Calculated properties

Calculations on the recoil ejection of Al from the surface of initially bare Al(111), then modified (added H: 29.0 per nm²) (kick along the outward normal to the Al atom, which has 6 Al-H and 1 Al-Al bonds to the surface and lies 1.93 Å below the highest atom, 0.83 nm² cell at 0 K) with PBEsol on r²SCAN geometries (remark: the same calculation in r2SCAN missed its lab check on differences between elements' cohesive energies) yield a frozen-atom removal energy (to take neutral Al far away with every atom frozen) of 7.21 eV.
With RPBE on r²SCAN geometries, we obtain for the recoil ejection of Ga from the surface of uncovered GaAs(110) substrate (Ga recoil perpendicular to and away from the surface, site 0.66 Å below the outermost atom, 3 Ga–As surface bonds, cell area 1.35 nm², 0 K) (remark: not checked against measurements) a frozen-atom removal energy (to take neutral Ga far away with every atom frozen) of 4.84 eV.
With PBEsol on r²SCAN geometries, we obtain for the recoil ejection of TiCl from the surface of initially clean TiN(100) surface with Cl added to a coverage of 11.2 × 10¹⁴ cm⁻² (collective outward surface-normal kick of TiCl, 1 Ti-N and 4 Ti-Cl substrate bonds, Ti 2.28 Å below the highest atom, 0.71 nm² cell, 0 K) (remark: not checked against measurements) a frozen-atom removal energy (to take neutral TiCl far away with every atom frozen) of 9.21 eV.
Calculations on the recoil ejection of HfF from the surface of fluorinated monoclinic HfO2(-111), with 18.3 F per nm², then modified (O replaced by 2 F: 2.3 per nm²) (collective outward surface-normal kick of HfF, 4 Hf-F and 1 Hf-O substrate bonds, Hf 2.01 Å below the highest atom, 1.31 nm² cell, 0 K) with HSE06 on r²SCAN geometries (remark: not checked against measurements) yield a frozen-atom removal energy (to take neutral HfF far away with every atom frozen) of 21.14 eV.
With HSE06 on r²SCAN geometries, we obtain for the recoil ejection of S from the surface of 1L-WS₂ (kick 50° from the outward normal at a random open azimuth to the outermost S, which has 3 S-W bonds to the surface, 1.39 nm² cell at 0 K) (remark: not checked against measurements) a frozen-atom removal energy (to take neutral S far away with every atom frozen) of 6.37 eV.
With HSE06 on r²SCAN geometries, we obtain for the recoil ejection of SiCl from the surface of slab of Si₀.₅Ge₀.₅(100)-(2×1) with each dimer atom capped by a single H and HCl subsequently added at an areal density of 0.8 nm⁻² (collective outward-normal kick to SiCl, 1 Si-Si and 2 Si-Ge surface bonds, Si 1.93 Å below the highest atom, 1.22 nm² cell, 0 K) (remark: not checked against measurements) a frozen-atom removal energy (to take neutral SiCl far away with every atom frozen) of 6.11 eV.
With r²SCAN, we obtain for the recoil ejection of SiH from the surface of initially bare Si(111), with adatoms and rest atoms (2×2), then modified (added H: 1.3 per nm²) (kick along the outward normal to the group SiH as a whole, which has 3 Si-Si bonds to the surface and whose Si lies 1.49 Å below the highest atom, 1.54 nm² cell at 0 K) (remark: this method missed its lab check on differences between elements' cohesive energies) a frozen-atom removal energy (to take neutral SiH far away with every atom frozen) of 6.97 eV.
With HSE06 on r²SCAN geometries, we obtain for the recoil ejection of MoCl5 from the surface of monolayer MoS₂ with 8.6 Cl per nm² added (whole MoCl₅ group kicked along the outward surface normal, 1 Mo–S bond to the surface, group's Mo atom 1.66 Å below the topmost atom, 1.40 nm² cell, 0 K) (remark: not checked against measurements) a frozen-atom removal energy (to take neutral MoCl5 far away with every atom frozen) of 1.40 eV.
With HSE06 on r²SCAN geometries, we obtain for the recoil ejection of Zr from the surface of hydroxylated (-111) surface of monoclinic ZrO₂ with 4.5 bridging OH per nm² (Zr recoil perpendicular to and away from the surface, site 2.05 Å below the outermost atom, 6 Zr–O surface bonds, cell area 1.33 nm², 0 K) (remark: not checked against measurements; the free atom's calculated spin isn't the real one's) a frozen-atom removal energy (to take neutral Zr far away with every atom frozen) of 23.75 eV.
Calculations on the recoil ejection of Si from the surface of bare β-Si₃N₄(10-10) after 2 N → 3 O substitution at 0.8 nm⁻² (0 K, 1.32 nm² cell, Si kicked outward along the normal, 3 Si-N and 1 Si-O bonds to the surface, 2.20 Å below the topmost atom) with HSE06 on r²SCAN geometries (remark: not checked against measurements) yield a frozen-atom removal energy (to take neutral Si far away with every atom frozen) of 17.43 eV.
With RPBE on r²SCAN geometries, we obtain for the recoil ejection of Cl from the surface of dimerized Ge(100) (2×1) with a single Cl chemisorbed on every dimer atom (highest-lying Cl (1 Cl-Ge bond to the surface) kicked 25° from the outward normal at a random open azimuth, 1.28 nm² in-plane cell, 0 K) (remark: the same calculation in r2SCAN missed its lab check on differences between elements' cohesive energies) a frozen-atom removal energy (to take neutral Cl far away with every atom frozen) of 3.24 eV.
With r²SCAN+rVV10 on r²SCAN geometries, we obtain for the recoil ejection of O from the surface of uncovered Cu₂O(111) substrate (O recoil perpendicular to and away from the surface, site 0.01 Å below the outermost atom, 3 O–Cu surface bonds, cell area 1.24 nm², 0 K) (remark: not checked against measurements) a frozen-atom removal energy (to take neutral O far away with every atom frozen) of 6.74 eV.